Relaxed structures from a DFT study of an In vacancy near the interface of Al2O3 on cation-terminated In0.5Ga0.5As(001)

They can include metastable forms and reference structures, such as a clean host or a free molecule. Learned potentials proposed many of the starting structures, and made any amorphous part.

A periodic cell (Al58As48Ga28H2In27O98, charge +3), relaxed in HSE06:
261
Lattice="11.849 0 0 0 11.7451 0 0.4268 0.5867 31.418" pbc="T T T"
In 0.359 0.017 0.024
Ga 9.113 3.141 0.125
O 7.97 10.625 0.13
In 11.407 6.609 0.262
In 6.175 11.739 0.478
Ga 9.064 9.319 0.82
Ga 2.96 9.161 0.891
As 4.381 4.662 1.187
As 7.65 1.806 1.614
As 7.622 7.469 1.719
As 10.296 4.694 1.773
As 1.518 7.473 1.771
As 10.648 10.836 1.942
As 4.494 10.576 2.032
H 2.006 0.931 2.229
As 11.885 3.143 2.969
In 5.88 3.196 2.994
Ga 2.98 5.947 3.01
Ga 9.052 0.461 3.202
Ga 2.963 0.269 3.3
Ga 8.88 6.087 3.302
In 6.038 8.893 3.295
In 0.132 9.082 3.358
As 1.493 4.526 4.479
As 4.386 1.766 4.606
As 10.414 1.991 4.622
As 7.435 4.629 4.618
As 4.285 7.453 4.592
As 7.672 10.567 4.564
As 10.276 7.609 4.668
As 1.715 10.524 4.788
In 6.012 0.252 6.063
In 11.924 0.325 6.127
Ga 2.974 3.155 6.086
Ga 8.894 3.288 6.137
In 11.888 6.12 6.095
Ga 8.943 9.11 6.138
In 5.929 6.122 6.155
Ga 3.042 9.005 6.176
As 7.59 1.727 7.55
As 1.657 1.749 7.615
As 4.319 4.641 7.56
As 10.3 4.689 7.594
As 1.643 7.557 7.584
As 7.551 7.63 7.564
As 4.435 10.52 7.558
As 10.313 10.584 7.56
In 5.973 3.198 9.04
In 11.896 9.081 9.044
Ga 3.049 0.244 9.052
Ga 8.949 0.275 9.072
In 11.891 3.211 9.1
Ga 3.01 6.112 9.076
Ga 8.939 6.176 9.054
In 5.987 9.079 9.103
As 4.402 1.726 10.516
As 10.318 1.718 10.549
As 1.63 4.7 10.544
As 7.575 4.695 10.497
As 4.397 7.563 10.529
As 10.323 7.602 10.528
As 1.646 10.544 10.5
As 7.595 10.548 10.537
Ga 2.992 9.038 11.95
In 6.033 0.306 12.016
In 11.925 0.252 12.049
Ga 3.016 3.217 11.97
Ga 8.957 3.238 11.987
Ga 8.947 9.052 12.007
In 6.024 6.144 12.055
In 11.914 6.161 12.071
As 4.386 10.508 13.337
As 1.642 1.814 13.461
As 7.608 1.817 13.473
As 4.402 4.648 13.459
As 10.34 4.648 13.515
As 7.633 7.594 13.545
As 1.649 7.653 13.529
As 10.307 10.491 13.472
Ga 3.066 12.019 14.748
Ga 8.983 0.298 14.878
Ga 3.048 6.125 14.915
In 5.981 9.15 14.884
In 5.956 3.202 15.002
Ga 9.007 6.074 15.049
In 11.919 3.229 15.081
In 11.802 9.013 15.053
As 1.599 10.71 16.213
As 4.503 1.475 16.335
As 7.459 10.766 16.304
As 4.497 7.569 16.363
As 10.361 1.601 16.48
As 7.632 4.553 16.514
As 1.768 4.706 16.471
As 10.388 7.443 16.659
Ga 2.902 9.062 17.412
Ga 8.763 9.11 17.496
Ga 3.083 2.919 17.642
In 6.413 6.454 17.789
In 0.423 0.52 18.003
Ga 8.862 2.826 18.004
O 1.537 8.006 18.166
In 6.096 0.4 18.283
In 0.51 6.195 18.282
O 7.379 8.166 18.385
O 1.625 2.143 18.59
O 7.841 1.511 18.952
O 4.348 3.341 18.966
H 9.632 3.712 19.026
O 2.841 10.029 19.093
O 8.776 10.152 19.127
O 3.39 6.027 19.533
O 4.38 0.719 19.635
Al 1.382 8.991 19.598
Al 7.237 9.303 19.748
O 5.755 10.27 19.675
O 0.737 4.646 19.766
Al 4.6 4.848 19.802
O 6.09 5.838 19.791
O 11.542 9.363 19.864
O 11.675 11.787 19.936
Al 1.182 2.982 20.074
Al 10.218 10.649 20.126
Al 4.068 10.803 20.148
O 11.833 6.989 20.489
Al 4.395 2.266 20.594
Al 8.05 1.497 20.767
O 6.305 2.237 20.949
O 11.521 2.51 20.866
Al 3.127 6.828 21.004
O 2.319 8.345 20.958
O 9.616 0.508 21.132
O 2.628 2.955 21.094
Al 0.491 5.536 21.246
O 7.229 8.223 21.197
Al 6.246 6.719 21.348
Al 11.05 8.365 21.35
O 4.776 4.056 21.405
O 9.637 9.57 21.434
O 8.614 3.113 21.534
Al 11.488 0.836 21.611
O 3.237 10.663 21.813
Al 6.77 3.713 21.934
Al 10.347 3.288 21.971
O 2.157 5.685 22.027
O 4.596 6.922 21.995
O 7.391 11.982 21.97
O 4.326 1.26 22.23
O 11.004 4.922 22.252
O 1.296 0.943 22.44
Al 3.128 4.093 22.432
O 6.964 5.462 22.382
O 9.919 7.413 22.473
Al 8.524 8.577 22.49
O 0.393 9.059 22.542
Al 2.215 9.288 22.461
Al 6.018 1.149 22.62
Al 9.033 11.518 22.81
Al 2.921 12.127 22.875
O 10.921 11.478 23.045
O 11.066 2.373 23.319
O 6.573 2.747 23.404
Al 10.293 6.046 23.476
O 1.665 3.754 23.609
O 2.993 8.172 23.62
Al 3.888 6.599 23.748
O 8.586 9.986 23.67
Al 1.073 2.085 23.816
O 4.178 4.753 23.761
Al 11.857 10.243 23.807
O 7.623 7.709 23.851
O 8.906 1.176 23.993
Al 7.297 6.006 24.067
O 1.833 10.36 24.076
O 8.972 5.202 24.267
O 6.193 0.516 24.405
O 11.761 6.379 24.438
O 2.837 1.278 24.46
Al 7.398 1.793 24.604
Al 1.206 5.148 24.615
O 5.288 6.807 24.797
Al 10.378 1.722 24.927
O 2.609 6.096 25.127
Al 2.443 8.999 25.078
Al 8.206 8.967 25.083
O 11.065 9.585 25.238
O 12.169 1.595 25.335
Al 5.074 4.612 25.28
O 6.821 4.818 25.308
O 6.378 9.577 25.399
O 9.51 7.599 25.559
Al 8.584 4.166 25.727
Al 11.43 7.798 25.689
O 10.299 3.408 25.822
Al 6.096 11.257 25.843
Al 5.412 8.203 25.883
Al 3.729 1.478 25.982
O 7.888 2.538 26.084
O 4.624 3.054 26.121
O 1.282 8.345 26.216
O 3.748 8.798 26.238
O 9.831 0.537 26.308
O 1.18 4.399 26.294
O 4.597 11.795 26.599
O 8.617 9.731 26.685
Al 10.319 10.526 26.668
Al 2.603 5.45 26.773
Al 0.834 1.099 26.907
Al 11.544 3.693 27.048
O 4.402 5.298 27.018
O 11.181 6.588 27.047
Al 9.417 6.676 27.045
O 12.192 11.216 27.042
O 6.547 7.516 27.106
O 6.992 12.048 27.197
Al 8.491 1.274 27.347
O 2.47 1.636 27.311
O 8.767 5.068 27.269
Al 2.613 8.201 27.61
O 11.669 2.139 27.949
Al 4.929 3.637 27.896
O 1.942 6.523 27.997
Al 7.642 8.878 28.009
Al 5.603 6.367 28.139
O 10.844 9.483 28.188
O 8.874 7.495 28.443
O 4.163 7.593 28.426
O 6.048 9.783 28.447
Al 5.494 11.999 28.365
O 5.001 2.009 28.513
O 6.331 4.649 28.471
Al 12.124 6.221 28.451
O 8.906 2.671 28.553
Al 12.22 10.455 28.587
Al 8.096 4.238 28.714
O 11.834 4.5 28.654
O 1.956 9.56 28.726
O 9.245 12.062 28.807
Al 3.216 1.829 28.98
O 3.494 3.812 29.114
Al 10.494 1.507 29.174
O 3.774 11.853 29.239
Al 10.005 8.498 29.428
Al 5.208 8.602 29.421
O 8.44 9.506 29.519
O 6.191 7.148 29.737
O 11.401 7.158 29.686
O 11.739 11.81 29.662
Al 3.021 10.45 29.824
Al 8.126 11.168 29.793
O 6.567 12.002 29.865
Al 0.617 3.483 30.001
O 1.81 2.103 30.201
O 8.398 4.772 30.433
O 10.902 2.692 30.584
O 4.172 9.348 30.605
Ga 3.212 4.495 30.813
O 1.436 4.737 30.948
O 10.514 8.851 31.145
O 2.177 10.821 31.314
In 7.055 6.281 31.373

A periodic cell (Al58As48Ga28H2In27O98, charge +2, net moment 1 μB), relaxed in HSE06:
261
Lattice="11.849 0 0 0 11.7451 0 0.4268 0.5867 31.418" pbc="T T T"
Ga 9.169 3.119 0.105
O 7.921 10.616 0.084
In 11.437 6.667 0.25
In 6.196 0.067 0.445
Ga 2.982 9.196 0.831
Ga 9.066 9.352 0.764
Ga 2.037 3.989 0.96
As 4.403 4.753 1.473
As 7.671 1.861 1.64
As 7.663 7.471 1.731
As 10.367 4.755 1.757
As 1.59 7.493 1.788
As 10.667 10.876 1.885
As 4.513 10.618 1.996
H 2.08 1.046 2.3
As 0.312 3.392 2.871
In 5.93 3.271 3.095
Ga 9.112 0.512 3.199
Ga 3.134 6.122 3.194
Ga 3.029 0.302 3.332
Ga 8.944 6.107 3.328
In 6.1 8.976 3.264
In 0.168 9.134 3.312
As 10.484 2.001 4.622
As 1.614 4.663 4.566
As 7.736 10.611 4.565
As 4.453 1.777 4.662
As 7.528 4.655 4.684
As 4.411 7.609 4.703
As 10.333 7.658 4.669
As 1.742 10.556 4.791
In 6.074 0.264 6.092
In 0.096 0.356 6.123
Ga 3.035 3.176 6.122
In 11.907 6.17 6.138
Ga 8.993 9.144 6.14
Ga 8.978 3.278 6.157
In 6.01 6.157 6.195
Ga 3.08 9.087 6.222
As 7.641 1.747 7.581
As 1.69 1.769 7.626
As 4.375 4.677 7.582
As 10.341 4.712 7.625
As 1.689 7.6 7.608
As 7.616 7.671 7.597
As 4.479 10.571 7.606
As 10.359 10.605 7.582
Ga 3.083 0.287 9.077
Ga 8.993 0.292 9.09
In 6.016 3.223 9.058
In 11.938 3.233 9.112
Ga 3.05 6.142 9.089
Ga 8.983 6.199 9.079
In 6.026 9.102 9.124
In 11.933 9.104 9.066
As 4.439 1.758 10.539
As 7.613 4.718 10.516
As 4.435 7.586 10.546
As 1.681 10.572 10.517
As 10.358 1.742 10.563
As 1.672 4.724 10.558
As 10.364 7.624 10.553
As 7.633 10.569 10.557
In 6.065 0.325 12.028
Ga 3.049 3.243 11.987
Ga 8.991 3.255 11.997
Ga 3.02 9.057 11.959
Ga 8.979 9.069 12.022
In 11.954 0.27 12.062
In 6.054 6.16 12.069
In 11.949 6.175 12.085
As 4.413 10.524 13.343
As 1.67 1.833 13.468
As 7.638 1.835 13.481
As 4.43 4.669 13.473
As 10.368 4.665 13.524
As 1.678 7.671 13.54
As 10.336 10.508 13.485
As 7.662 7.609 13.555
Ga 3.088 0.285 14.75
Ga 9.004 0.311 14.885
Ga 3.069 6.139 14.926
In 6.001 9.159 14.889
In 5.98 3.214 15.008
In 11.941 3.24 15.089
Ga 9.03 6.087 15.057
In 11.824 9.022 15.064
As 1.621 10.72 16.214
As 4.524 1.483 16.329
As 7.477 10.775 16.302
As 4.516 7.58 16.367
As 10.383 1.609 16.48
As 7.654 4.564 16.516
As 1.783 4.719 16.475
As 10.406 7.452 16.664
Ga 2.914 9.064 17.414
Ga 8.775 9.115 17.495
Ga 3.09 2.918 17.63
In 6.426 6.456 17.794
In 0.43 0.512 18.01
Ga 8.88 2.826 18.004
O 1.544 8.01 18.155
In 6.106 0.395 18.282
In 0.524 6.197 18.299
O 7.391 8.17 18.379
O 1.637 2.137 18.577
O 7.861 1.5 18.928
O 4.355 3.337 18.947
H 9.646 3.723 19.017
O 2.849 10.02 19.092
O 8.782 10.154 19.12
O 3.404 6.026 19.519
O 4.374 0.705 19.601
Al 1.39 8.984 19.598
O 5.765 10.264 19.668
O 0.759 4.635 19.756
Al 4.607 4.84 19.791
O 6.094 5.837 19.783
Al 7.25 9.298 19.752
O 11.545 9.347 19.849
O 11.672 11.775 19.928
Al 1.19 2.968 20.066
Al 10.225 10.637 20.125
Al 4.077 10.792 20.144
O 11.835 6.967 20.466
Al 4.409 2.251 20.575
Al 8.052 1.477 20.75
O 11.51 2.503 20.815
O 6.311 2.206 20.909
Al 3.144 6.815 21.002
O 2.319 8.324 20.952
O 9.613 0.489 21.119
O 2.636 2.938 21.088
Al 0.507 5.521 21.241
O 7.237 8.208 21.188
Al 11.052 8.344 21.336
O 4.794 4.029 21.378
Al 6.243 6.711 21.352
O 9.634 9.541 21.415
O 8.61 3.098 21.495
Al 11.464 0.843 21.614
O 3.238 10.626 21.803
Al 10.339 3.287 21.926
Al 6.754 3.688 21.906
O 7.388 11.94 21.933
O 2.168 5.665 21.998
O 4.6 6.926 21.995
O 4.343 1.211 22.178
O 11.008 4.909 22.223
O 1.288 0.925 22.387
Al 3.118 4.084 22.431
O 6.978 5.437 22.35
O 9.939 7.391 22.473
Al 8.535 8.55 22.487
O 0.389 9.046 22.517
Al 2.207 9.251 22.468
Al 6.025 1.104 22.603
Al 9.021 11.49 22.8
Al 2.915 12.114 22.815
O 10.907 11.447 23.031
O 11.05 2.328 23.244
O 6.57 2.703 23.362
Al 10.334 6.022 23.477
O 1.656 3.749 23.61
O 2.924 8.091 23.636
O 4.198 4.751 23.706
O 8.581 9.959 23.662
Al 1.074 2.07 23.773
Al 3.856 6.557 23.789
O 7.629 7.682 23.831
Al 11.851 10.217 23.797
O 8.879 1.159 23.961
Al 7.339 5.973 24.03
O 1.83 10.32 24.067
O 9.002 5.173 24.24
O 6.2 0.473 24.389
O 2.832 1.278 24.37
O 11.8 6.348 24.444
Al 7.374 1.776 24.595
Al 1.246 5.108 24.726
O 5.296 6.787 24.776
Al 10.358 1.682 24.877
Al 8.199 8.935 25.082
Al 2.432 8.969 25.09
O 12.133 1.496 25.236
O 11.059 9.535 25.212
Al 5.068 4.69 25.261
O 6.84 4.79 25.251
O 2.688 5.929 25.284
O 6.375 9.55 25.412
O 9.503 7.561 25.553
Al 8.572 4.136 25.701
Al 11.438 7.758 25.69
O 10.266 3.348 25.786
Al 3.715 1.484 25.888
Al 5.42 8.158 25.9
Al 6.098 11.236 25.857
O 4.637 3.051 26.014
O 7.863 2.513 26.076
O 1.281 8.301 26.216
O 3.755 8.768 26.221
O 9.803 0.499 26.273
O 1.085 4.305 26.313
Al 10.32 10.491 26.645
O 4.614 11.849 26.574
O 8.623 9.699 26.679
Al 0.777 1.05 26.823
Al 2.648 5.1 27.041
O 4.563 5.348 26.965
Al 9.41 6.643 27.042
O 11.171 6.561 27.048
O 12.146 11.167 26.989
Al 11.465 3.664 27.06
O 6.598 7.477 27.097
O 2.423 1.498 27.157
O 6.969 12.056 27.22
Al 8.492 1.255 27.331
O 8.768 5.029 27.252
Al 2.633 8.085 27.582
Al 4.879 3.671 27.772
O 11.635 2.089 27.892
O 1.949 6.451 28.009
Al 7.674 8.826 28.016
Al 5.64 6.327 28.134
O 10.86 9.437 28.155
O 3.11 3.806 28.284
Al 12.132 6.199 28.442
O 4.202 7.57 28.402
Al 5.435 12.148 28.354
O 8.923 2.65 28.537
O 6.333 4.601 28.5
O 8.894 7.452 28.459
O 6.134 9.711 28.484
Al 0.396 10.405 28.532
O 4.934 2.129 28.572
Al 8.087 4.203 28.707
O 11.776 4.485 28.669
O 1.981 9.528 28.683
Al 3.104 1.945 28.786
O 9.225 12.038 28.796
Al 10.496 1.469 29.149
O 3.728 11.913 29.142
Al 10.037 8.48 29.415
Al 5.227 8.566 29.418
O 8.491 9.484 29.518
O 11.75 11.773 29.602
O 11.427 7.16 29.68
Al 3.047 10.478 29.739
Al 8.057 11.134 29.733
O 6.195 7.101 29.761
O 6.526 12.037 29.84
Al 0.66 3.512 29.975
O 1.816 2.141 30.118
O 8.431 4.745 30.43
O 10.935 2.654 30.569
O 4.194 9.384 30.56
O 1.317 4.761 31.02
O 10.555 8.884 31.128
In 0.81 0.618 31.344
O 2.204 10.842 31.251
In 7.095 6.252 31.369

A periodic cell (Al58As48Ga28H2In27O98, charge +1), relaxed in HSE06:
261
Lattice="11.849 0 0 0 11.7451 0 0.4268 0.5867 31.418" pbc="T T T"
In 6.476 5.69 0.017
O 7.87 10.66 0.116
In 0.507 0.07 0.161
Ga 2.573 3.326 0.321
In 6.08 0.019 0.497
In 10.901 6.515 0.53
Ga 8.919 9.328 0.83
Ga 2.917 9.083 0.89
As 7.69 1.832 1.478
As 4.388 4.743 1.49
As 1.502 7.347 1.724
As 7.485 7.533 1.725
As 10.616 10.717 1.871
As 1.651 1.727 2.017
As 4.399 10.607 2.042
Ga 9.246 6.297 2.909
In 6.045 3.342 2.992
Ga 9.154 0.445 3.091
As 0.117 3.271 3.137
Ga 3.08 6.09 3.13
In 6.02 9.001 3.332
In 0.253 9.08 3.277
Ga 3.103 0.372 3.483
As 7.834 4.715 4.408
As 10.569 1.858 4.637
As 1.722 4.494 4.604
As 10.431 7.628 4.65
As 7.76 10.598 4.553
As 4.644 1.829 4.68
As 4.4 7.511 4.719
As 1.807 10.511 4.796
Ga 9.08 3.296 6.045
In 6.2 6.088 6.015
In 6.171 0.252 6.115
In 0.166 6.094 6.072
Ga 9.06 9.111 6.091
In 0.19 0.267 6.171
Ga 3.183 3.168 6.155
Ga 3.148 9.035 6.229
As 7.751 1.772 7.543
As 4.548 4.688 7.545
As 7.68 7.63 7.546
As 1.784 1.744 7.622
As 10.42 4.686 7.591
As 1.737 7.558 7.602
As 4.538 10.554 7.6
As 10.407 10.556 7.592
In 6.112 3.2 9.039
Ga 3.156 6.123 9.043
Ga 9.049 6.17 9.038
Ga 3.146 0.259 9.075
Ga 9.064 0.29 9.064
In 0.159 3.208 9.082
In 0.136 9.056 9.06
In 6.092 9.063 9.08
As 4.507 1.746 10.523
As 1.755 4.703 10.522
As 7.684 4.702 10.512
As 4.499 7.573 10.538
As 10.409 7.59 10.549
As 1.73 10.543 10.51
As 7.689 10.55 10.525
As 10.426 1.728 10.558
Ga 3.069 9.036 11.947
In 12.007 0.246 12.05
In 6.116 0.295 12.002
Ga 3.107 3.221 11.968
Ga 9.05 3.238 11.988
Ga 9.023 9.05 12.001
In 0.165 6.14 12.053
In 6.109 6.136 12.051
As 4.454 10.511 13.337
As 1.716 1.818 13.461
As 7.678 1.815 13.468
As 4.475 4.654 13.469
As 10.419 4.652 13.519
As 1.719 7.648 13.531
As 7.701 7.595 13.549
As 10.375 10.491 13.475
Ga 3.125 12.013 14.745
Ga 9.032 0.287 14.871
Ga 3.103 6.118 14.92
In 6.03 9.135 14.881
In 6.017 3.19 14.999
Ga 9.069 6.076 15.046
In 11.855 8.998 15.049
In 11.975 3.217 15.079
As 1.644 10.707 16.207
As 4.538 1.482 16.339
As 7.491 10.766 16.294
As 4.536 7.567 16.371
As 10.394 1.598 16.475
As 7.685 4.55 16.513
As 1.803 4.705 16.476
As 10.428 7.444 16.665
Ga 2.929 9.053 17.416
Ga 8.78 9.102 17.486
Ga 3.09 2.907 17.645
In 6.441 6.433 17.794
In 0.434 0.501 17.994
Ga 8.887 2.811 18.008
O 1.553 8.006 18.159
In 6.106 0.389 18.28
In 0.541 6.185 18.296
O 7.403 8.152 18.38
O 1.629 2.128 18.592
O 7.848 1.503 18.944
O 4.347 3.335 18.964
H 9.658 3.688 19.035
O 2.852 10.021 19.095
O 8.769 10.157 19.107
O 3.362 6.014 19.528
O 4.379 0.708 19.624
Al 1.385 8.992 19.591
Al 7.245 9.288 19.743
O 5.761 10.259 19.666
O 0.724 4.62 19.765
Al 4.581 4.843 19.806
O 6.067 5.839 19.786
O 11.542 9.352 19.845
O 11.646 11.781 19.915
Al 1.17 2.958 20.08
Al 10.206 10.632 20.116
Al 4.074 10.795 20.152
O 11.814 6.963 20.463
Al 4.408 2.257 20.595
Al 8.033 1.49 20.766
O 6.304 2.229 20.936
O 11.497 2.501 20.862
Al 3.105 6.815 21.006
O 2.294 8.333 20.957
O 9.591 0.49 21.125
O 2.618 2.928 21.099
Al 0.468 5.517 21.245
O 7.213 8.208 21.188
Al 11.037 8.341 21.33
O 4.764 4.034 21.395
Al 6.211 6.714 21.355
O 9.616 9.523 21.389
O 8.598 3.104 21.525
Al 11.447 0.821 21.597
O 3.214 10.641 21.807
Al 6.75 3.698 21.939
Al 10.323 3.288 21.97
O 2.13 5.665 22.003
O 4.565 6.923 21.986
O 7.375 11.964 21.966
O 4.341 1.22 22.203
O 10.977 4.92 22.245
O 1.259 0.925 22.393
Al 3.084 4.083 22.438
O 6.945 5.45 22.367
O 9.92 7.395 22.473
Al 8.52 8.554 22.479
O 0.361 9.053 22.518
Al 2.178 9.265 22.472
Al 6.019 1.12 22.654
Al 9.003 11.518 22.823
Al 2.897 12.133 22.817
O 10.886 11.449 23.021
O 11.012 2.368 23.315
O 6.572 2.716 23.403
Al 10.284 6.036 23.497
O 1.619 3.744 23.61
O 2.903 8.106 23.627
O 8.574 9.968 23.649
O 4.152 4.755 23.717
Al 1.027 2.068 23.78
Al 3.81 6.56 23.795
O 7.623 7.697 23.832
Al 11.817 10.216 23.805
O 8.862 1.162 24.017
Al 7.258 6.004 24.057
O 1.791 10.313 24.083
O 8.952 5.188 24.261
O 6.197 0.492 24.439
O 2.811 1.272 24.378
O 11.737 6.355 24.478
Al 7.362 1.794 24.661
Al 1.189 5.115 24.71
O 5.296 6.811 24.717
Al 10.324 1.696 24.949
Al 2.395 8.952 25.094
Al 8.184 8.952 25.074
O 12.099 1.435 25.231
O 2.605 5.978 25.243
O 11.025 9.553 25.229
Al 5.024 4.665 25.259
O 6.791 4.793 25.266
O 6.359 9.567 25.39
O 9.476 7.577 25.575
Al 8.537 4.173 25.726
Al 11.398 7.761 25.738
Al 3.717 1.466 25.893
O 10.232 3.361 25.873
Al 5.39 8.178 25.856
Al 6.116 11.239 25.908
O 4.616 3.043 25.995
O 7.858 2.545 26.144
O 1.238 8.321 26.238
O 3.721 8.734 26.215
O 1.043 4.306 26.294
O 9.755 0.52 26.357
O 4.617 11.837 26.588
O 8.582 9.726 26.665
Al 10.285 10.491 26.669
Al 0.792 0.999 26.798
O 4.446 5.383 26.894
Al 2.562 5.128 27.033
O 2.416 1.471 27.134
Al 11.482 3.638 27.107
O 11.119 6.592 27.128
Al 9.362 6.692 27.082
O 6.507 7.5 27.085
O 12.096 11.149 27.064
O 8.664 5.092 27.259
O 6.983 12.069 27.279
Al 8.46 1.328 27.446
Al 2.584 8.079 27.603
O 11.612 2.016 27.849
Al 4.765 3.689 27.752
O 1.855 6.459 28.027
Al 7.587 8.89 28.008
Al 5.491 6.398 28.122
O 3.029 3.816 28.237
O 10.828 9.389 28.174
O 4.114 7.576 28.447
O 6.015 9.746 28.423
Al 5.396 12.141 28.384
O 4.874 2.128 28.509
O 6.104 4.71 28.497
O 8.783 7.502 28.47
Al 12.048 6.204 28.56
Al 0.413 10.286 28.56
Al 7.818 4.454 28.688
O 11.742 4.457 28.703
O 2.004 9.496 28.708
Al 3.048 1.945 28.79
O 8.423 2.8 28.809
O 9.278 12.231 28.919
Al 10.874 1.152 29.216
O 3.693 11.916 29.172
Al 5.172 8.601 29.424
O 8.442 9.612 29.429
Al 9.941 8.486 29.451
O 6.16 7.164 29.741
O 11.905 11.575 29.738
O 11.265 7.071 29.826
Al 3.02 10.488 29.807
Al 8.071 11.243 29.78
O 6.5 12.067 29.858
O 1.649 2.064 29.953
Al 0.57 3.483 30.052
O 10.836 2.518 30.433
O 8.237 4.851 30.393
O 4.193 9.404 30.605
Ga 8.995 3.09 30.652
H 3.975 3.122 30.798
O 10.371 8.89 31.141
O 1.364 4.552 31.166
O 2.208 10.804 31.329
